* ordered Zn0.75Hg0.25S [Cmmm]: PBEsol energy of formation -0.41 eV/atom
* MnPt3Ga2 [P-3m1]: OFR2 (remark: not the ground state) energy of formation -0.55 eV/atom
* Ti3Se [Cmcm]: optPBE-vdW energy of formation -0.61 eV/atom
* InGa3AlP5 [R3m]: r2SCAN+D3(BJ)+SOC energy of formation -0.51 eV/atom
* AgSn2Br5 [C2/c]: r2SCAN energy of formation -0.84 eV/atom
* AgHg2BSe2S2 [Pmn21]: r2SCAN energy of formation -0.25 eV/atom
* LaAuPdGe2 [I-4m2]: PBEsol+SOC (remark: doubtful: it includes the strain energy of another functional's geometry) energy of formation -0.78 eV/atom
* ZrAuGe2 [P4/mmm]: LDA energy of formation -0.48 eV/atom
* MoGaB4 [Immm]: r2SCAN energy of formation 0.09 eV/atom
* BaZrAs2 [P63/mmc]: r2SCAN energy of formation -1.34 eV/atom
* Ru3Al2Si [P4/mmm]: HSE06 energy of formation -0.90 eV/atom
* TiAg2In4 [P4/mmm]: r2SCAN+rVV10 energy of formation -0.10 eV/atom
* CaMgGe [P4/nmm]: r2SCAN-L energy of formation -0.61 eV/atom
* ordered Cd0.5Zn0.5SiP2 [I-4]: PBEsol energy of formation -0.26 eV/atom
* VSnS2Se2 [P-3m1]: r2SCAN (remark: doubtful: it includes the strain energy of another functional's geometry) energy of formation -0.65 eV/atom
* Ta3GaC2 [P63/mmc]: PBEsol energy of formation -0.65 eV/atom
* rubidium hexafluoroiridate(V) (RbIrF6) [R-3m]: LAK (remark: doubtful: it includes the strain energy of another functional's geometry) energy of formation -2.24 eV/atom
* WPt3 [P4/mmm]: optB88-vdW (remark: doubtful: it includes the strain energy of another functional's geometry) energy of formation -0.21 eV/atom
* ordered Cd0.2Zn0.8Se0.6Te0.4 [R3m]: PBEsol+D3 (remark: doubtful: it includes the strain energy of another functional's geometry) energy of formation -0.37 eV/atom
* Cs2PtS2 [Immm]: PET-OMAD-S (machine-learned potential) energy of formation -0.98 eV/atom
* HfNb2VC4 [P4/mmm]: TM energy of formation -0.68 eV/atom
* Y2AuAg [Fm-3m]: PBEsol energy of formation -0.61 eV/atom
* La2Au4Zn2GaSn [C222]: PET-MAD-S 1.6 (machine-learned potential) (remark: doubtful: it relaxed to a cell whose proportions differ from the given one's by over 8%) energy of formation -0.64 eV/atom
* SrInF5 [P-1]: rVV10 (remark: doubtful: it includes the strain energy of another functional's geometry) energy of formation -3.12 eV/atom